transition-state theory on rev-vdW-DF2//r2SCAN+rVV10 run on amorphous SiO2 with 4.1 Si-CH3 groups/nm², HfCl4 adsorbed, slab cell with a surface area of 1.45 nm² (remark: not checked against measurements; one patch of a glass that a learned potential made; the slab may have a lower form) finished: Arrhenius activation energy of molecular desorption (250 °C) = 0.65 eV, log10 of the rate constant of molecular desorption in s⁻¹ (150 °C) = 9.0, log10 of the rate constant of molecular desorption in s⁻¹ (250 °C) = 10.5, log10 of the rate constant of molecular desorption in s⁻¹ (350 °C) = 11.5, log10 of the rate constant of molecular desorption in s⁻¹ (450 °C) = 12.2